crystal, symmetry, measured, theory, remark, result
cubic cobalt monogermanide, -, -, r²SCAN, the magnetic order is undecided, largest atomic moment 0.50 μB; magnetisation 0.00 T; size of the spin polarisation at Fermi level 0.00 %; lead of parallel spins over the best other order -2.5 meV per magnetic atom
GeO6RuSi, "P21, monoclinic", -, r²SCAN, -, largest atomic moment 1.08 μB; magnetisation 0.00 T; size of the spin polarisation at Fermi level 0.00 %
HfNbMn3Ga, P63mc, -, r²SCAN, -, largest atomic moment 3.09 μB; magnetisation 0.00 T; size of the spin polarisation at Fermi level 0.00 %; lead of parallel spins over the best other order -135 meV per magnetic atom
AgFeTe4Zn2, "I-42m, tetragonal", -, r2SCAN+rVV10, -, largest atomic moment 3.54 μB; magnetisation 0.00 T; lead of parallel spins over the best other order -118.4 meV per magnetic atom
Ti2CrSn4, C2/m, -, r²SCAN, -, largest atomic moment 3.45 μB; magnetisation 0.00 T; size of the spin polarisation at Fermi level 0.00 %; lead of parallel spins over the best other order -34 meV per magnetic atom
BaCu3O4, "Cmmm, orthorhombic", -, HSE, -, largest atomic moment 0.69 μB; magnetisation 0.00 T; lead of parallel spins over the best other order -103 meV per magnetic atom
O2Sr3, "P21/c, monoclinic", -, r²SCAN, the magnetic order is undecided, largest atomic moment 0.05 μB; magnetisation 0.01 T; size of the spin polarisation at Fermi level 13 %
Fe7Nb2Ti3, "P-3m1, trigonal", -, r²SCAN, -, largest atomic moment 2.58 μB; magnetisation 0.86 T; size of the spin polarisation at Fermi level 35 %; lead of parallel spins over the best other order 4 meV per magnetic atom
Fe2O3 (iron sesquioxide), "C2/m, monoclinic", "Fe2O3 (α, corundum, R-3c): ordered moment 5 μB (for Fe); Fe2O3 (γ (maghemite)): saturation magnetisation 0.503 T (bulk)", r2SCAN+U+rVV10, -, largest atomic moment 3.90 μB; magnetisation 0.00 T; lead of parallel spins over the best other order -261 meV per magnetic atom
Gd3In5O12, "R-3, rhombohedral", -, r²SCAN, the magnetic order is undecided, largest atomic moment 6.84 μB; magnetisation 0.00 T; lead of parallel spins over the best other order -2 meV per magnetic atom
CP2Sr2Y2, "Cm, monoclinic", -, r²SCAN, the magnetic order is undecided, largest atomic moment 0.03 μB; magnetisation 0.02 T; size of the spin polarisation at Fermi level 1 %
Cu5MgCo12O24, I-4m2, -, r2SCAN+U, the magnetic order is undecided, largest atomic moment 0.68 μB; magnetisation 0.03 T; lead of parallel spins over the best other order -16 meV per magnetic atom
HfMnSn2, "Cm, monoclinic", -, r²SCAN, the magnetic order is undecided, largest atomic moment 3.81 μB; magnetisation 0.48 T; size of the spin polarisation at Fermi level 15 %; lead of parallel spins over the best other order 0.0 meV per magnetic atom
Ni2Sb2Se5, "C2/m, monoclinic", -, r2SCAN+rVV10, -, largest atomic moment 1.28 μB; magnetisation 0.00 T
BCoMnO5, "P21/c, monoclinic", -, r2SCAN+U, -, largest atomic moment 2.51 μB; magnetisation 0.00 T; lead of parallel spins over the best other order -22 meV per magnetic atom
MnO3Sc, "Cc, monoclinic", "MnO3Sc (hexagonal, P63cm): ordered moment 4 μB (for Mn, 4.2 K, approximate)", r²SCAN, -, largest atomic moment 3.21 μB; magnetisation 0.00 T; lead of parallel spins over the best other order -14 meV per magnetic atom
Ba2MnAlN3, P-1, -, r²SCAN, -, largest atomic moment 3.64 μB; magnetisation 0.00 T; lead of parallel spins over the best other order -242 meV per magnetic atom
NbO6V2, "C2/m, monoclinic", -, r2SCAN+U, -, largest atomic moment 1.48 μB; magnetisation 0.00 T; lead of parallel spins over the best other order -2 meV per magnetic atom
ScV2Ge, Cmcm, -, r²SCAN, -, largest atomic moment 1.56 μB; magnetisation 0.00 T; size of the spin polarisation at Fermi level 0.00 %
Ag(BF4)F, P4/n, -, r2SCANh, -, largest atomic moment 0.53 μB; magnetisation 0.00 T
Mn2Sb4Zn3, "Cmce, orthorhombic", -, r2SCAN+rVV10, -, largest atomic moment 3.59 μB; magnetisation 0.00 T; size of the spin polarisation at Fermi level 0.00 %; lead of parallel spins over the best other order -4 meV per magnetic atom
NbO4W, "I41md, tetragonal", -, r2SCAN+U, -, largest atomic moment 1.36 μB; magnetisation 0.00 T; lead of parallel spins over the best other order -12 meV per magnetic atom
NbO4Pd, "P21/c, monoclinic", -, r²SCAN, -, largest atomic moment 0.56 μB; magnetisation 0.00 T; lead of parallel spins over the best other order -20 meV per magnetic atom
CuIr2O5, Cmmm, -, r²SCAN, -, largest atomic moment 0.44 μB; magnetisation 0.00 T; size of the spin polarisation at Fermi level 0.00 %